Computed values

When MnP-type palladium monogermanide is calculated with PBE, the D(E) averaged from about 0.4 eV below to about 0.4 eV above E_F is 0.295 states/eV per atom.